Simulation summary

* Ti2Rh2ZnCu (C2/m): PET-OMat-S (machine-learned potential) ΔHf -0.52 eV per atom
* CGe2Si6Sn3 (C2): r2SCAN ΔHf 0.26 eV per atom
* Al2LiSc2 (P4/mbm): PBEsol ΔHf -0.24 eV per atom
* GeNiTa (Pnma): LDA (remark: doubtful: it includes the strain energy of another functional's geometry) ΔHf -0.46 eV per atom
* Au3Zn (R-3m): r²SCAN+SOC (remark: doubtful: it includes the strain energy of another functional's geometry) ΔHf -0.09 eV per atom
* AsAuTe (Pca21), atomically thin sheet, 1 ML: r²SCAN+D3(BJ) ΔHf 0.05 eV per atom
* Cs2HgF6 (Fm-3m): r²SCAN+SOC (remark: doubtful: it includes the strain energy of another functional's geometry) ΔHf -1.97 eV per atom
* BrCa4SbTe2 (Cccm): HSE06 (remark: doubtful: it includes the strain energy of another functional's geometry) ΔHf -1.68 eV per atom
* ScZrRuAg (P4mm): r²SCAN+D3(BJ) ΔHf -0.44 eV per atom
* Co3NiS6Se2 (C2/m): HSE06 (remark: doubtful: it includes the strain energy of another functional's geometry) ΔHf -0.27 eV per atom
* In2Te (Cmcm): r²SCAN+SOC ΔHf -0.25 eV per atom [measured: In2Te (phase not stated): formation enthalpy = -19 kcal/mol (298 K)]
* CuPtZn3 (C2/c): HSE06 (remark: doubtful: it includes the strain energy of another functional's geometry) ΔHf -0.37 eV per atom
* Ag3AuPt2 (P-3m1): GAM (remark: doubtful: it includes the strain energy of another functional's geometry) ΔHf 0.01 eV per atom
* Mg2Ge2SbAs2P (C2): HSE06 ΔHf -0.29 eV per atom
* Ge4Pt2Rh (C2/m): r2SCAN ΔHf -0.43 eV per atom
* KPZn (P63/mmc): PBEsol ΔHf -0.45 eV per atom
* HfTiMo2N4 (C2/m): r2SCAN ΔHf -1.03 eV per atom
* ordered Sr0.5Ca0.5Cu2O3 (Pmm2): SevenNet-0 (machine-learned potential) ΔHf -1.37 eV per atom
* Pt7Sn3 (C2/m): HSE06 (remark: doubtful: it includes the strain energy of another functional's geometry) ΔHf -0.51 eV per atom
* Se3Sn2 (R-3m), atomically thin sheet, 1 ML: r2SCAN (remark: doubtful: it includes the strain energy of another functional's geometry) ΔHf -0.39 eV per atom
* CdGeK2S4 (I-42m): PBEsol+D3(BJ) (remark: doubtful: it includes the strain energy of another functional's geometry) ΔHf -1.04 eV per atom
* Pb2SSnTe2 (P3m1): PBEsol ΔHf -0.39 eV per atom
* LaZnGa3 (P21/m): BEEF-vdW (remark: doubtful: it includes the strain energy of another functional's geometry) ΔHf -0.42 eV per atom
* Li2Se2Sr (P-3m1): PBEsol ΔHf -1.58 eV per atom
* Al3BGaP5 (Cm): PBEsol ΔHf -0.40 eV per atom
* ordered Sr0.5Ca0.5O2 (C2/m): LDA (remark: doubtful: it includes the strain energy of another functional's geometry) ΔHf -2.31 eV per atom
* ordered SnSi2.5Ge0.5C3 (Cm): r2SCAN ΔHf 0.21 eV per atom
* TaV2Ni (Ama2): r2SCAN ΔHf -0.10 eV per atom
* K2NaLiPbO4 (Cm): vdW-DF-cx (remark: doubtful: it includes the strain energy of another functional's geometry) ΔHf -1.51 eV per atom
* MgCdGa7 (Imm2): WC (remark: doubtful: it includes the strain energy of another functional's geometry) ΔHf -0.03 eV per atom
* AuLuSi (P-6m2): PBEsol ΔHf -0.83 eV per atom
* BrCl5O6Os3 (Fmm2): MS-PBEl (remark: doubtful: it includes the strain energy of another functional's geometry) ΔHf -0.49 eV per atom